Calculated properties

cubic In₃AlAs₄ (space group P4̄3m), substitutional bismuth impurity at the aluminum site, an ordered alloy by HSE06 hybrid DFT (remark: spin-orbit coupling matters here, and is left out; a charge may not be stable) => double donor level (+2/+1) above E<sub>v</sub> 0.25 eV, double donor level (+2/+1) below E<sub>c</sub> 0.78 eV
α-aluminum oxide, Pd<sub>Al</sub> defect, charge 0, spin 1/2, about C1 symmetry, nucleus: Pd with 6 O at 1.98 to 2.14 Å, part of the defect and with the most spin by PBEsol on HSE06 geometries (remark: transition-metal guests' couplings missed their lab check; the orbital term is left out, and may be large) => Pd-105 anisotropic hf coupling b (A<sub>parallel</sub> = a<sub>iso</sub> + 2b) -36.9 MHz
glassy Ta<sub>3</sub>N<sub>5</sub>, one Ar atom, at one cell's bottleneck, in a ring of 5 Ta and 5 N atoms, centred 1.78 Å from the nearest atom of the undisturbed glass, closest contact Ar to N 2.44 Å by rev-vdW-DF2 on r2SCAN+rVV10 geometries (remark: not checked against measurements; a learned potential made the glass; bonds of the glass change; a lower path may be missing; counted from a lower form of the glass) => bottleneck energy of the easiest diffusion path through the glass, relative to the most stable site 3.92 eV
amorphous In-Ga-O with In:Ga = 1:2, Ga atom (bonded to 4 O; 3.95 Å from the defect) (the lower in coupling of 2 such) at interstitial H (charge -1; as a hydroxyl; nearest metals Ga at 2.5 Å, In at 2.7 Å, Ga at 3.1 Å, In at 3.2 Å and Ga at 3.2 Å) by LAK on r2SCAN geometries (remark: such values missed their lab check; a learned potential made the glass; the structure isn't a minimum in HSE06; metals trap two of the electrons, and in HSE06 such forms are almost never as stable as charge +1; includes a lasting rearrangement of the glass) => NQCC C_Q for Ga-71 13.6 MHz
amorphous In-Zn-O with In:Zn = 5:1, O atom (bonded to 3 In and 1 Zn at 2.15 to 2.20 Å), quenched, defect-free, sample ID 4 by r2SCAN with semicore states (remark: such values missed their lab check; a learned potential made the glass) => C_Q(¹⁷O) 2.79 MHz
polar orthorhombic (Pca21) HfO2 with Al on 12.5% of the cation sites and compensating vacancies on 3.12% of the O sites, (001) film at 0% biaxial strain, one quasi-random Hf28Al4O62 cell, uniform polarization reversal with oxygen crossing the cation planes, through Pbcm by HSE06 on r2SCAN+rVV10 geometries (remark: a more distorted form of the stress-free polar phase is lower) => computed electronic band gap (at the transition state) 5.00 eV
IrCl3 adsorbed on Ir(111) precovered with 11.6 Al per nm², 1.03 nm² cell by rev-vdW-DF2 (remark: an adsorbed state may be short-lived; it may split as it lands; the search may have missed a lower arrangement of the layer) => q<sub>Bader</sub>(ads) -2.83 e, change in surface work function after adsorption 1.13 eV, highest-frequency harmonic mode of the adsorbate 312 cm⁻¹
HfO2 (space group Pca21), C on O's site next to F on O's site, charge +2, spin 1/2, on the O site with 3 Hf at a mean 2.10 Å and the O site with 3 Hf at a mean 2.10 Å, about C1 symmetry by HSE06 hybrid DFT (remark: the electron may be partly the host's own) => net spin magnetization summed over all C sites 0.63 electrons, net spin magnetization summed over all F sites 0.02 electrons, net spin magnetization summed over all Hf sites 0.13 electrons, net spin magnetization summed over all O sites 0.22 electrons